Computed values

Within r2SCAN, the 108 O atoms in amorphous In-Ga-O with In:Ga = 2:1 (no defects, quench #6) (remark: not checked against measurements; a learned potential made the glass) is found to have an initial-state O 1s core-electron binding energy (CEBE) relative to the mean of all O atoms, averaged across the 13 with bonds to 1 In and 2 Ga of -0.04 eV.
The 13 O atoms (those within 4 Å of the defect) at an O vacancy (charge 0; the missing O was bonded to 3 Ga; nearest metals Ga at 2.1 Å, Ga at 2.1 Å, Ga at 2.3 Å, Ga at 3.0 Å and Ga at 3.2 Å) in glassy Ga$_{2}$O$_{3}$ was studied in r2SCAN (remark: not checked against measurements; a learned potential made the glass), where its mean O 1s binding energy shift in the initial-state approximation, relative to the same atoms without the defect equals 0.08 eV.
The 21 O atoms (those within 4 Å of the defect) at an O vacancy with one H 3.5 Å away (charge -1; as H on metal; the missing O was bonded to 3 In and 1 Ga; the metals nearest to the vacant site are In at 1.6 Å, In at 1.8 Å, In at 2.2 Å, Zn at 3.5 Å and Ga at 3.6 Å) in glassy InGaZnO$_{4}$ was studied in r2SCAN (remark: not checked against measurements; a learned potential made the glass; metals trap two of the electrons, and in HSE06 such forms are almost never as stable as charge +1; without the cell's charged background, about 0.2 eV higher per unit of positive charge), where its mean O 1s binding energy shift in the initial-state approximation, relative to the same atoms without the defect equals -0.03 eV.
The 11 non-hydroxyl O atoms (those within 4 Å of the defect) at interstitial H (charge -1; as a hydroxyl; nearest metals Ga at 2.4 Å, Ga at 2.5 Å, Ga at 2.5 Å, In at 2.9 Å and Ga at 3.2 Å) in amorphous In-Ga oxide (In:Ga = 1:2) was studied in r2SCAN (remark: not checked against measurements; a learned potential made the glass; metals trap two of the electrons, and in HSE06 such forms are almost never as stable as charge +1; without the cell's charged background, about 0.2 eV higher per unit of positive charge), where its mean O 1s binding energy shift in the initial-state approximation, relative to the same atoms without the defect equals -0.23 eV.